Computed values

[HSE06 on r2SCAN geometries] InGaZnO4 in a low-density amorphous state at 5.53 g/cm³, In atom (bonded to 4 O; to 5 O without the defect; 2.51 Å from the defect) at an O vacancy holding one H (charge -1; as H on metal; the missing O was bonded to 4 In; nearest metals In at 1.9 Å, In at 2.0 Å, In at 2.5 Å, In at 2.7 Å and Ga at 3.6 Å) (remark: such values missed their lab check, which had only other elements; a learned potential made the glass; metals trap two of the electrons, and in HSE06 such forms are almost never as stable as charge +1; includes a lasting rearrangement of the glass): quadrupole coupling C_Q of ¹¹⁵In = 289 MHz
[ωB97M-V/SMD//B3LYP-D4] acid attack by aqueous H3O⁺ on the silicon nitride model cluster Si(NH2)2F-NH2 with hydrolysis of its Si–N bond, 3 extra explicit H2O, [etchant] = 1 M, associative pathway (remark: this method missed its lab check; the change with temperature is unreliable; ωB97M-V's Si-N barriers are far below those from measured etch rates): Gibbs energy barrier at 80 °C (largest rise from the reactants or any minimum reached first, even off the path) = 45.8 kJ/mol, log10 of the Eyring rate per bond in s⁻¹ (80 °C, 1 mol/L of etchant) = 6.1, Gibbs energy barrier at 160 °C (largest rise from the reactants or any minimum reached first, even off the path) = 49.3 kJ/mol, log10 of the Eyring rate per bond in s⁻¹ (160 °C, 1 mol/L of etchant) = 7.0
[r2SCAN+rVV10//rev-vdW-DF2] surface reaction CH3CH* + O* ⟶ CH2CH* + OH* on the Mo(321) slab (remark: the same calculation in rev-vdW-DF2 missed its lab check): activation barrier from the separately adsorbed reactants = 1.16 eV
[DFT-r2SCAN] interstitial O at the Σ3 (112)[1-10] symmetric tilt grain boundary in CsCl-type NiAl, one solute atom per 0.80 nm² (remark: not checked against measurements): segregation energy from an interstitial site in bulk NiAl (negative if bound) (most stable site) = -1.07 eV
[PBE0-D3(BJ)/SMD//B3LYP-D4 with no outer waters] reaction [Mn(NH3)3(H2O)3]²⁺ + NH3 ⇌ [Mn(NH3)4(H2O)2]²⁺ + H2O in aqueous solution (remark: the same calculation in ωB97M-V/SMD missed its lab check; the method's mean absolute error on like measurements is 8.8 log units): log10 of the binding constant at 25 °C = 3.1
[LAK on r2SCAN geometries] amorphous InGaO_x (In/Ga = 3/1), O atom (bonded to 3 In; 2.55 Å from the defect) at interstitial H (charge -1; as a hydroxyl; nearest metals In at 2.4 Å, In at 2.5 Å, In at 2.6 Å, Ga at 2.9 Å and In at 2.9 Å) (remark: such values missed their lab check; a learned potential made the glass; it may ionize in a larger cell; metals trap two of the electrons, and in HSE06 such forms are almost never as stable as charge +1): quadrupole coupling C_Q of ¹⁷O = 4.99 MHz
[PBE0-D3(BJ)//ωB97X-D3(BJ)] gas-phase reaction Hf(CH3)2Cp2 + SiH3NHSiH3 → Hf(N(SiH3)2)(CH3)2Cp + CpH, second reactant: a molecular model of an imide bridge; surface modeled: silicon nitride (remark: not checked against measurements): activation enthalpy at 298 K (from separated reactants, singlet path) = 113.1 kJ/mol
[LC-ωPBE-D3(BJ)/SMD//B3LYP-D4] the aqueous cleavage of the Si-Si bond of Si(SiH3)3-SiH3 (a cluster model of silicon) by OH⁻, 3 further explicit waters, etchant at 1 mol/L, direct path with no adduct (remark: this method missed its lab check): Gibbs energy barrier at 25 °C (largest rise from the reactants or any minimum reached first) = 77.0 kJ/mol, log10 of the Eyring rate per bond in s⁻¹ (25 °C, 1 mol/L of etchant) = -0.7
[scalar-relativistic r2SCAN] neutral Y atom interacting with a neutral Cd atom in vacuum, lowest-lying state found, classical elastic scattering, repulsive part of the interaction, Y initially at rest, vs. Cd lab kinetic energy (remark: not checked against measurements): nuclear stopping cross section (at 226 eV) = 565 eV Å², nuclear stopping cross section (at 679 eV) = 1060 eV Å², nuclear stopping cross section (at 2264 eV) = 2010 eV Å², nuclear stopping cross section (at 6793 eV) = 3200 eV Å²
[PBE0-D3(BJ)/SMD//B3LYP-D4] reaction NH3 + Ge(OH)3(OGe(OH)3) → Ge(OH)3(NH2) + Ge(OH)4 in aqueous solution, solutes in molecular (undissociated) form, 1 M in pure water, implicit solvation only (remark: checked against only a few measurements): Gibbs energy of reaction at 25 °C = 13.9 kJ/mol
[harmonic transition-state theory on r2SCAN+rVV10//rev-vdW-DF2] the reaction SiHCl2* → SiCl2* + H* on Si-terminated TaSi2(10-12) (remark: the same calculation in rev-vdW-DF2 missed its lab check on barriers): log10 of the forward rate constant in s⁻¹ (200 °C) = 10.8, log10 of the forward rate constant in s⁻¹ (300 °C) = 11.3, log10 of the forward rate constant in s⁻¹ (400 °C) = 11.6, log10 of the backward rate constant in s⁻¹ (300 °C, per site at unit coverages) = 9.7
[DFT-PBEsol] diffusion of the Ti self-interstitial along the coincidence interface of C54 TiSi2(001) with Si-terminated 3C-SiC(111), matched at 3:7 surface cells, rotated by 10.7°, SiC strained by 1.6% and 1%, with a the shortest axis and c the longest (remark: the same calculation in r2SCAN missed its lab check; an idealized interface; may depend on the cell's width; the defect's lowest form includes an antisite, and might come apart; not relaxed in its magnetic state): segregation energy from the same defect in bulk TiSi2 (negative if bound) = -1.91 eV
[r2SCAN+rVV10] clean Co(0001) surface, reaction C4H9S* → C4H9* + S* at a full inhibitor layer of butanethiol (bound by BuSH → C4H9S* + ½ H2; 6.1 per nm²), simulation cell cross-section 1.47 nm² (remark: this method missed its lab check on layers' densities and losses; other bonds change too): activation barrier = 0.97 eV
[DFT-r2SCAN] alpha-Al2O3 (R-3c, no. 167), C atom occupying an Al lattice site adjacent to a C atom occupying an O lattice site, defect charge of -1 (remark: such values missed their lab check): initial-state O 1s binding-energy shift from the perfect crystal (one atom 3.2 Å from the defect's centre, the lower in value of 2 sorts there) = -0.40 eV, initial-state O 1s binding-energy shift from the perfect crystal (one atom 3.2 Å from the defect's centre, the higher in value of 2 sorts there) = -0.16 eV, initial-state O 1s binding-energy shift from the perfect crystal (one atom 3.3 Å from the defect's centre) = -1.58 eV, initial-state O 1s binding-energy shift from the perfect crystal (one atom 3.4 Å from the defect's centre) = -0.45 eV
[PBE0-D3(BJ)] gas-phase reaction Ru(Me-amd)2 + H2O → Ru(OH)(Me-amd) + HMe-amd, Me-amd: N,N'-dimethylacetamidinato (remark: not checked against measurements; the saddle lies below the separated products; the barrier from the reactants' complex may be much higher): activation enthalpy at 298 K (one step, from separated reactants) = 15.4 kJ/mol, activation entropy at 298 K and 1 bar (one step, from separated reactants) = -157 J/(mol K)
[transition-state theory on rev-vdW-DF2//r2SCAN+rVV10] clean W(110) surface, reaction MoCl5 → MoCl4* + Cl* at a full inhibitor layer of iodoethane (bound by EtI → C2H4* + I* + ½ H2; 2.7 per nm²), less one molecule per cell,, lateral cell area 1.48 nm², under 10 Pa of gas (remark: not checked against measurements; an unconfirmed saddle; its electronic state is in doubt; the inhibitors move aside, over an unknown barrier; the reference layer relaxed to a lower form; with estimated vibrations): log10 of the reverse rate constant in s⁻¹ (400 °C) = 10.8
[DFT-r2SCAN] amorphous InGaO_x (In/Ga = 1/1), In atom (neighbours O at 2.02, 2.07 and 2.16 Å; nearest metal In at 3.12 Å; 2.83 Å from the defect) with the most spin in its sphere at interstitial H (charge 0; as a hydroxyl; nearest metals Ga at 2.4 Å, Ga at 2.6 Å, In at 2.7 Å, In at 2.8 Å and Ga at 2.8 Å) (remark: a learned potential made the glass; this form is never the stable one in HSE06): net s spin on the atom (in its PAW sphere) = 0.149 electrons, net p spin on the atom (in its PAW sphere) = 0.113 electrons, net d spin on the atom (in its PAW sphere) = 0.001 electrons
[DFT-PBEsol] H at the Ir(111)/α-quartz SiO2(0001) coincidence interface with O-terminated SiO2, one solute per 0.83 nm² of interface, lattice-matched at 13:4 surface cells with a 13.9° twist, mismatch strain of -0.4% and -0.4% taken up by SiO2 (remark: the same calculation in r2SCAN missed its lab check; an idealized interface, with no sites tried inside the SiO2; the partner has distorted; the fracture surfaces are metastable; the bare oxygen-rich face may have a lower form): Rice-Wang change in the work of separation per solute atom (negative if embrittling) (solute on the Ir fracture surface) = 0.72 eV
[DFT-r2SCAN] monoclinic HfO2 (P21/c, no. 14), B atom occupying a Hf lattice site, charge 0, C1 symmetry, local vibrational mode: the 2nd highest of 3 (remark: its lab check passed, but had no case like this): harmonic wavenumber = 1140 cm-1, harmonic wavenumber (¹⁰B in place of ¹¹B at the defect's B) = 1178 cm-1
[B2GP-PLYP-D3(BJ)//ωB97X-D3(BJ)] the gas-phase ion-pair formation e⁻ + SiH2F2 → SiHF2⁺ + H⁻ + e⁻ (remark: not checked against measurements): thermochemical threshold energy at 0 K = 11.85 eV
[LAK] V_O defect in the TiN(001)–a-Al2O3–TiN(001) sandwich, in amorphous Al2O3, 3.8 Å from the outermost electrode layer at interface 1, site with 3 Al nearest neighbours, areal density 8.6×10¹³ cm⁻² (remark: one site in one model; unstable Bader basins): number of Bader electrons that the electrode gains from the defect = 0.05
[DFT (LDA)] (Sc, V) co-doped rutile TiO2 with 1 Sc and 1 V on Ti sites in 8 formula units, energetically most favorable arrangement found, stress-free (P1), referred to the ideal rutile cell with a ≤ b (remark: the same calculation in PBEsol on the r2SCAN+rVV10 structure missed its lab check): optical permittivity along a = 6.87, optical permittivity along b = 6.84, optical permittivity along c = 8.14
[r2SCAN+rVV10] amorphous SiOCN with 11% H (modelled as Si40O40N18C10H14), one HF molecule, at one cell's lowest site, centred 1.89 Å from the nearest atom of the undisturbed glass, closest contact H to O 1.56 Å, at rest (remark: the glass is a bond-switching model; for the intact gas, which may also react with the glass): harmonic wavenumber of the guest with the glass held still (highest mode) = 3130 cm-1, harmonic wavenumber of the guest with the glass held still (2nd highest mode) = 950 cm-1, harmonic wavenumber of the guest with the glass held still (3rd highest mode) = 790 cm-1, harmonic wavenumber of the guest with the glass held still (4th highest mode) = 230 cm-1, harmonic wavenumber of the guest with the glass held still (5th highest mode) = 140 cm-1, harmonic wavenumber of the guest with the glass held still (6th highest mode) = 50 cm-1
[r2SCAN+rVV10] a 5-atom Rh cluster on α-cristobalite SiO2(101) with 4.9 F per nm², lowest form found, unreacted with the surface (remark: this method missed its lab check; rests on an intact structure that is metastable against reacting with the surface): energy per atom relative to the bulk metal = 2.88 eV, binding energy per atom against free atoms (positive if bound) = 2.91 eV, energy to split into adsorbed clusters of 3 and 2 atoms = 4.89 eV
[HSE06 + Boltzmann transport with a constant mean free path] YCu2Si2 (yttrium copper silicide) (I4/mmm, no. 139), DFT-r2SCAN optimised crystal structure (remark: not checked against measurements): transverse orbital magnetoresistance Δρ/ρ (averaged over three axes, with field times mean free path at 100 T nm) = 0.77 %, transverse orbital magnetoresistance Δρ/ρ (averaged over three axes, with field times mean free path at 1000 T nm) = 23 %, longitudinal orbital magnetoresistance Δρ/ρ (averaged over three axes, with field times mean free path at 100 T nm) = 0.61 %, longitudinal orbital magnetoresistance Δρ/ρ (averaged over three axes, with field times mean free path at 1000 T nm) = 19 %
[rev-vdW-DF2] HNMe2 adsorbed on bare Rh(111), coverage 1.01 per nm², intact (remark: the same calculation in r2SCAN+rVV10 missed its lab check): adsorption energy (negative if bound) = -1.40 eV
[optB88-vdW//r2SCAN+rVV10] bare TiN(100), butylamine adsorbed, 1.16 nm² cell (remark: not checked against measurements): molecular adsorption energy (negative if bound) = -1.32 eV
[r2SCAN on r2SCAN+rVV10 geometries] 180° domain wall on (010) in ferroelectric orthorhombic Pca2_1 HfO2 with N substituted for O at the wall, with the tetragonal pattern kept and the polar layers in register, at -1% biaxial strain across the polar axis, charge -1, defect at (0.25, 0.75, 0.25) of the non-polar parent's cell, 3-fold O site, one defect per 53 Å² of wall (remark: not checked against measurements; the wall slides freely from some places; the wall is held partway through a step, so it depends on the defects' spacing; uncorrected for its images' field, which can attract the wall): binding energy to the wall (positive if they attract) = 0.209 eV
[RPBE] Al self-diffusion along the Σ3 (112)[1-10] symmetric tilt grain boundary in fcc Al (remark: the same calculation in r2SCAN missed its lab check): formation energy of the Al vacancy = 0.51 eV, formation energy of the Al self-interstitial = 0.75 eV
[DFT-r2SCAN] ordered Hf0.5Zr0.5O2 (Pc, no. 7), C atom occupying an O lattice site adjacent to H in an interstitial position, polar orthorhombic phase, Hf and Zr in alternate (001) planes, charge +1, at a 3-fold site of O, C1 symmetry, atom: the defect's C, with 1 H, 1 O, 1 Zr and 1 Hf as neighbours (remark: the structure may be metastable in r2SCAN): on-site force constant (stiffest axis, with all other atoms held) = 39.6 eV/Å², on-site force constant (middle axis, with all other atoms held) = 26.6 eV/Å², on-site force constant (softest axis, with all other atoms held) = 14.0 eV/Å²
[PBE0-D3(BJ) on r2SCAN+rVV10 geometries] methyl-terminated OSG (SiCOH) with Me/Si = 1.0 (Si22C22O33H66 cell), one triplet O2 molecule, bottleneck geometry for a single cell: centre to nearest atom of the empty glass 1.19 Å, shortest guest–glass separation O···H 2.53 Å (remark: not checked against measurements; the glass is a bond-switching model; the search can miss sites where the gas takes an electron or reacts; what the saddle joins is unconfirmed; one of the path's saddles is unconfirmed, so the barrier may be too low; the top is approximate, as no saddle converged): barrier to permeation (highest point of the easiest path through the glass, relative to the free gas) = 0.17 eV, barrier to diffusion (highest point of the easiest path through the glass, relative to the lowest site) = 0.32 eV
[rev-vdW-DF2] dissociation step *RuH2(PF3)3 → *RuH2(PF3)2 + *PF3 on the (0001) facet of Ru (remark: this method puts whole depositions too far uphill; a ligand is bound by another atom than usual): reaction energy (each species adsorbed separately) = -0.32 eV